Q: What does r2SCAN+rVV10 give for the perovskite compound SrHfO3 ((110) film at -2% biaxial strain, space group Pnma) (remark: not checked against measurements)?
A: The avg. bond distance for Sr is 2.636 angstrom, the length of the shortest bond to any strontium atom is 2.462 angstrom, the effective coordination number of Sr is 7.9, the maximum Sr displacement from the ideal position is 0.21 angstrom, the avg. bond distance for Hf is 2.066 angstrom and the length of the shortest bond to any hafnium atom is 2.046 angstrom.